| Crystal | Symmetry | Case | Method | Result |
|---|---|---|---|---|
| W$_{2}$SO$_{5}$ | P4mm | - | HSE06 | volume 19.0 Å³ per atom |
| Mn$_{2}$RuIn | F$\bar{4}$3m | - | SOGGA | volume 14.3 Å³ per atom |
| La$_{4}$GeAsTe$_{2}$ | P2/m | under biaxial strain of +1% in the (010) plane, other dimensions fixed | GGA-PBEsol | density of states within about 0.2 eV of the Fermi level 0.343 states/eV per atom; energy relative to the unstrained cell 2.776 meV/atom; mean in-plane stress, positive in tension 1.401 GPa |
| Ga$_{2}$Al$_{3}$N$_{4}$P | I$\bar{4}$m2 | - | PET-OMAD-S (machine-learned potential) | lowest optical phonon at the zone centre (negative if imaginary) 101.0 cm⁻¹ |
| FeCoGa | I4mm | - | WC | density of states within about 0.2 eV of the Fermi level 0.729 states/eV per atom; mean Fermi velocity 3.297 10⁵ m/s; spin polarisation near the Fermi level -37.94 %; largest spin moment on one atom 2.212 μB; magnetocrystalline anisotropy (positive for an easy axis) 0.123 meV/atom; magnetocrystalline anisotropy per volume (positive for an easy axis) 1.676 MJ/m³ |
| CaMgSb | I4/mmm | - | WC | calculated band gap 0.00 eV |
| ordered Zr$_{0.5}$Hf$_{0.5}$SeTe | P2/m | +3% uniaxial strain parallel to [100] | rVV10 | volume 29.6 Å³ per atom |
| TaRh2Al | P4/mmm | -3% uniaxial strain along [110] | PET-MAD-S 1.6 (machine-learned potential) | volume 14.4 Å³ per atom |